DFT-r2SCAN run on Cl_N in TiN(111)/o-Hf0.5Zr0.5O2/TiN(111) (O excess of 5.6 nm⁻²), 0.9 Å inside the electrode from interface 1, at a site bonded to 6 Ti, 6.3×10¹³ per cm² (remark: one site in one model; not checked against measurements) finished: formation energy at the Fermi energy of the electrode, using Cl2 and N2 molecules as chemical potential references = 4.55 eV
HSE06 on r²SCAN+rVV10 geometries run on monoclinic ZrO2 (P21/c) alloyed with C at 6.25% of the metal sites, stress-free, one quasi-random Zr30C2O64 cell (remark: not checked against measurements) finished: calculated E_g (counting any defect levels) = 5.38 eV
ωB97M-V/C-PCM//B3LYP-D4 run on aqueous-phase scission of the silicon–oxygen bond in Si(OSiH3)2Cl-OSiH3 (a molecular model for SiO2) by the HF2⁻ ion, 3 further explicit waters, etchant at 1 mol/L, associative path (remark: this method missed its lab check) finished: G_rel of the reactant complex (RC) at 25 °C, with the infinitely separated reactants set to zero = 41.6 kJ mol⁻¹, Gibbs free energy of the first transition state (Si-F bond formation) relative to the separated reactants at 25 °C = 39.7 kJ mol⁻¹, ΔG of the first intermediate (adduct) vs. separated reactants at 25 °C = 13.2 kJ mol⁻¹, Gibbs free energy change from the separated reactants to the second intermediate, an adduct, at 25 °C = 42.7 kJ mol⁻¹, G(TS3, Si-O breaking) − ΣG(isolated reactants) at 25 °C = 58.6 kJ mol⁻¹, Gibbs free energy of the product complex relative to the separated reactants at 25 °C = -4.7 kJ mol⁻¹
HISS run on germanium vacancy close to the interface between SiO2 and Si0.75Ge0.25(001) strained to the Si lattice constant, 6.3 Å into the Si0.75Ge0.25 from interface 1, at a site bonded to 1 Ge + 3 Si (remark: one site in one model; a nearby site is lower; a lower state of another sort isn't counted; the same calculation in HSE06 missed its lab check) finished: +1/0 trap level above the Si0.75Ge0.25 valence band edge = 0.22 eV
rev-vdW-DF2 run on V lattice-matched in-plane to an W(100) substrate (remark: the same calculation in r2SCAN+rVV10 missed its lab check on wetting; the program warned about an electronic state) finished: cohesive energy per atom of the first monolayer on the substrate, including film–substrate bonding, vs. free atoms (positive = bound) = 6.34 eV
HSE06 ΔSCF on r²SCAN geometries run on low-density amorphous InGaZnO4 (5.24 g/cm³), O atom (of a hydroxyl; neighbours Ga at 1.88 Å (which has 4 O), In at 2.15 Å (5 O); H at 0.966 Å; 0.97 Å from the defect) at interstitial H (charge +1; as a hydroxyl; nearest metals Ga at 2.4 Å, In at 2.6 Å, Zn at 3.2 Å, Zn at 3.4 Å and Ga at 3.8 Å) (remark: a learned potential made the glass; the structure isn't a minimum in HSE06; without the cell's charged background, about 0.2 eV higher per unit of positive charge) finished: XPS chemical shift ΔE_b of the O 1s level relative to its mean in the defect-free film = 2.06 eV
transition-state theory on HSE06-D3(BJ)//r²SCAN+rVV10 run on a-SiO2 with a surface OH coverage of 4.1 per nm², reaction O-H* + Ru(EtCp)(dmpd) → O-Ru(EtCp)* + Hdmpd (Ru(EtCp)(dmpd) = (2,4-dimethylpentadienyl)(ethylcyclopentadienyl)ruthenium), 1.45 nm² cell, gas at 10 Pa (remark: r2SCAN+rVV10 missed its lab check on sticking probabilities; an approximate top, which may be no true saddle; one patch of a glass that a learned potential made; the slab has a lower form) finished: Arrhenius activation energy E_a with the adsorbed state as initial state, T = 250 °C = 0.66 eV, log10 of the first-order rate constant for reaction of the adsorbed species, in s⁻¹, at 250 °C = 6.4, log k_b (base 10, backward reaction, s⁻¹) at 250 °C = 10.8, log10 of the forward rate per site in s⁻¹ at 250 °C, ignoring the reverse reaction = 3.7
r²SCAN on PBEsol geometries run on cubic RhAl (rhodium aluminide) (Pm-3m, no. 221), antisite mixing between the sublattices, long-range order parameter 0.51, where 1 is ordered and 0 random (remark: the lattice partly rebuilt itself on relaxing; a cell changed shape, which a film might not allow; not fully relaxed) finished: approximate Rh share of the projected DOS at the Fermi level = 96 %, approximate Al share of the projected DOS at the Fermi level = 4 %